First-principles data

Formula  Symmetry  Case  Method  Remark  Substitution energy E_sub [eV]
ordered Ge₀.₇₅Si₀.₂₅O₂  R-3, rhombohedral  point defect Al_{Ge}, sublattice concentration 1/6  SevenNet-l3i5 (machine-learned potential)  -  -2.44
Sn₃N₄  P31c, trigonal  point defect C_{N} (site 4 of 4), sublattice concentration 1/16  SevenNet-0+D3(BJ) (machine-learned potential)  -  2.67
LaPt5  P6/mmm  Ba substituting for La, 1 in 6  PBEsol  -  1.67
GeSi₂C₂Sn  I-4m2, tetragonal  point defect Bi_{Sn}, sublattice concentration 1/5  LDA  -  2.53
MoSSe  P-6m2, hexagonal  point defect Bi_{Mo} (next to 6 S), sublattice concentration 1/8  r2SCAN+D3(BJ)  -  5.54
zinc blende GaN  F-43m, cubic  point defect Si_{Ga}, sublattice concentration 1/16  SCAN  doubtful: it includes the strain energy of another functional's geometry  0.09
Ti₄C₃  R-3m, rhombohedral  point defect Zn_{Ti} (site 2 of 2), sublattice concentration 1/16  PBE  doubtful: it includes the strain energy of another functional's geometry  2.00
MgCu3S2Se2  P3m1  Ga substituting for Mg, 1 in 4  PBEsol  -  0.35
LaNi₂SnSi  I4mm, tetragonal  point defect As_{Si}, sublattice concentration 1/5  PET-OMAD-S (machine-learned potential)  -  -0.29
tetragonal MgF₂  -  point defect H_{F}, sublattice concentration 1/16  r²SCAN  -  5.44
Si3GeO8  C2  B substituting for Si (site 1 of 2), 1 in 12  PBE  doubtful: it includes the strain energy of another functional's geometry  3.13
PtAl₂  I4/mmm, tetragonal  point defect Ag_{Pt}, doped at 1 in 8, biaxially strained by +1% in the (001) plane  PET-OMat-S (machine-learned potential)  -  2.48
Zr₂GeSiO₈  P-4m2, tetragonal  point defect Sb_{Zr}, sublattice concentration 1/4  PET-OMat-S (machine-learned potential)  -  7.50
Ba2HfZrO6  P4/mmm  As substituting for O (next to 2 Hf), 1 in 18  SevenNet-0 (machine-learned potential)  -  7.07
MgZnSn2O6  R3  Al substituting for Zn, 1 in 4  PBEsol  -  -2.33
Mg₂Cd₂SeTe₃  Amm2, orthorhombic  point defect P_{Se}, sublattice concentration 1/4  LDA  doubtful: it includes the strain energy of another functional's geometry  2.18